DFT results

When Pm-3n Nb3Au(100) on P-1 HfZrO4(001) [baddeleyite (001)] is calculated with r2SCAN+rVV10, the shortest nearest-neighbor distance across the interface is 2.17 Å and the interface dipole Δ is -0.07 eV.
When P6_3/mmc Zn(0001) on P6_3/m Si3N4(0001) is calculated with r2SCAN+rVV10 (remark: this method failed a lab check: work of separation), the ideal work of separation (W_sep) is 1.54 J/m^2.
When Sc5Sn3/CdZnTe2(001) is calculated with r2SCAN with HSE06 band edges (remark: this method failed its lab check), the electron Schottky barrier is 0.39 eV and the hole Schottky barrier is 1.09 eV.
We ran r2SCAN+rVV10 on the CeO2(110)/Au(001) interface and found that its interfacial distance is 2.44 Å.
When GaN with an a-AlSmO3 overlayer is calculated with r2SCAN with hybrid band edges (remark: a learned potential made the glass; this method failed a lab check: barrier for electrons; 4f levels left out), the electron injection barrier is 1.905 eV.
We ran r2SCAN+rVV10 on I4/m Nb5Se4(100) on Fm-3m KBr(100) and found that its shortest nearest-neighbor distance across the interface is 2.93 Å and its interface dipole Δ is 1.28 eV.
When F-43m GaSb(110) on Imma Zn2SnO4(010) [spinel (110)] is calculated with r2SCAN+rVV10, the ideal work of separation (W_sep) is 1.65 J/m^2, the shortest nearest-neighbor distance across the interface is 1.86 Å and the interface dipole Δ is 0.05 eV.
When I-42d CuInSe2(101) on I-42d AgAlSe2(101) is calculated with DFT-HSE06 (remark: not checked against measurements), the valence band lineup (CuInSe2 measured from AgAlSe2) is 0.75 eV and the conduction band lineup (CuInSe2 measured from AgAlSe2) is -0.83 eV.
When a Pmc2_1 ScAlN2(110) [wurtzite (10-10)]/F-43m AlP(110) heterostructure is calculated with r2SCAN+rVV10 with HSE06 band edges, the valence band lineup (ScAlN2 measured from AlP) is -1.20 eV and the conduction band lineup (ScAlN2 measured from AlP) is 0.75 eV.
We ran r2SCAN+rVV10 on Pm-3m YPd3(111) on C2/c Ta2O5(100) and found that its shortest nearest-neighbor distance across the interface is 2.32 Å and its interface dipole Δ is -0.49 eV.
We ran HSE06+SOC on Si/Si0.21875Ge0.78125 on Si0.8125Ge0.1875(110) and found that its conduction band lineup (Si0.21875Ge0.78125 measured from Si) is 0.260 eV, its valence band lineup (Si measured from Si0.21875Ge0.78125) is -0.750 eV, its computed band gap Eg of Si is 1.071 eV and its computed band gap Eg of Si0.21875Ge0.78125 is 0.580 eV.
When the ScN(001)/TiN(001) interface is calculated with r2SCAN+rVV10 (remark: this method failed its lab check), the separation work is 0.82 J/m^2, the work of adhesion (limited to the metal's work of cohesion) is 0.82 J/m^2 and the Young's contact angle is 123 degrees.